Calculated properties

## Cu2GaAlTe4 [#82], point defect Ge_Al, substituted fraction x = 1/4
PET-OMat-S (machine-learned potential) results
energy of substitution: 1.36 eV

## In4AlN2As3 [Cm], Si substituting for In (next to 4 As), 1 in 12
r²SCAN+SOC results
remark: doubtful: it includes the strain energy of another functional's geometry
energy of substitution: -0.07 eV

## GeAsSe, point defect Si_As in a sheet, substituted fraction x = 1/12
HSE06 hybrid DFT results
remark: doubtful: it includes the strain energy of another functional's geometry
energy of substitution: 1.69 eV

## MgB7 [#12], point defect N_B (site 2 of 5), substituted fraction x = 1/56
DFT (PBEsol) results
energy of substitution: -0.07 eV

## RuAl5 [#140], point defect Pt_Ru, substituted fraction x = 1/8
r2SCAN meta-GGA results
energy of substitution: -1.03 eV

## YTiNbIr2 [#119], point defect Pt_Ir, substituted fraction x = 1/10
r2SCAN meta-GGA results
energy of substitution: -0.09 eV

## cotunnite HfO2 [Pnma], Ru substituting for Hf, 1 in 8
r2SCAN meta-GGA results
energy of substitution: 9.33 eV

## La8As3Se5 [#166], point defect I_Se (site 1 of 3), substituted fraction x = 1/10
PET-MAD-S 1.6 (machine-learned potential) results
energy of substitution: 2.16 eV

## SrCu2O2 [#141], point defect S_O, substituted fraction x = 1/20
HSE06 hybrid DFT results
energy of substitution: 1.45 eV

## romarchite (SnO), point defect Hf_Sn, substituted fraction x = 1/16
PET-OMAD-S (machine-learned potential) results
remark: doubtful: it includes the strain energy of another functional's geometry
energy of substitution: -1.69 eV

## Zr3Se2Te4 [P-3m1], Sn substituting for Zr (next to 6 Te), 1 in 12
rVV10 results
energy of substitution: 2.91 eV

## V5CAs3 [#193], point defect Mo_V (8-fold site), substituted fraction x = 1/20
r2SCAN meta-GGA results
energy of substitution: 1.05 eV